According to PET-MAD-S 1.6 (machine-learned potential), the (110) surface of SnGe3 in Imm2 (11.9 Å film, hydrogen-capped) has a surface energy relative to the bulk and H2 molecules of 0.539 J/m². According to MACE-MPA-0 (machine-learned potential), a hexagonal ordered Sn0.5Ge0.5(10-10) slab in P6_3mc (d_slab = 11.2 Å, hydrogen termination) has a surface energy relative to the bulk and H2 molecules of 0.335 J/m². At the rSCAN level, a monoclinic Si3Ge2Sn(010) slab in Cm (d_slab = 8.0 Å, hydrogen termination) (remark: doubtful: it includes the strain energy of another functional's geometry) shows a surface energy relative to the bulk and H2 molecules of 0.193 J/m². According to DFT-r2SCAN, the (10-11) surface of Ge5Si in P-62m (8.8 Å film, hydrogen-capped) has a surface energy relative to the bulk and H2 molecules of 0.376 J/m².